First-principles data

| Compound | Space group | System | Functional | Remark | Result |
|---|---|---|---|---|---|
| NiMnO₂ | #65 | 8 GPa | DFT-r2SCAN | - | density of states within about 0.2 eV of the Fermi level 0.425 states/eV per atom; spin polarisation near the Fermi level 28.46 %; largest spin moment on one atom 4.267 μB |
| MgCaAsCl | #166 | - | HSE06+D3 | - | calculated band gap 2.68 eV |
| W₃TiSi₈ | #47 | - | DFT-r2SCAN | - | density of states within about 0.4 eV of the Fermi level 0.225 states/eV per atom |
| Al₄GaInP₂As₄ | #8 | (100) plane strained biaxially by +3% | DFT-PBEsol | - | volume 23.7 Å³/atom |
| HgLaRbBr₆ | #149 | 1 GPa | DFT-HSE06 | - | calculated band gap 3.30 eV |
| SnRb₂BrI₃ | #71 | same cell size and shape as Cs₂SnBrI₃ | DFT-r2SCAN | without LO-TO splitting | highest zone-center phonon frequency 87 cm-1 |
| ordered Sn₀.₅Ge₁.₅C | #156 | (0001) plane strained biaxially by -1.6% | DFT-PBEsol | - | lowest optical phonon at the zone centre (negative if imaginary) 65.15 cm⁻¹ |
| Cd₂SiS₄ | #121 | same cell size and shape as Hg₂SiS₄ | DD-r²SCANH | - | calculated smallest direct gap 4.343 eV |